First-principles data

Formula	Case	Theory	Remark	Shift of the onset of the O K-edge absorption (relative to the same atom without the defect) [eV]	Shift of the centroid of the O K-edge absorption (relative to the same atom without the defect) [eV]
a-InGaZnO4 (cooling rate 270 K/ps)	O atom (neighbours Ga at 1.93 Å (which has 4 O), Ga at 2.00 Å (6 O), In at 2.23 Å (5 O), In at 2.55 Å (5 O); 2.48 Å from the defect) at an O vacancy (charge 0; the missing O was bonded to 1 In, 1 Ga and 2 Zn; nearest metals Zn at 1.8 Å, Ga at 1.9 Å, In at 2.0 Å, Zn at 2.5 Å and Zn at 3.7 Å)	LAK with a full core hole on r2SCAN geometries	such values missed their lab check; a learned potential made the glass	-0.66	-0.42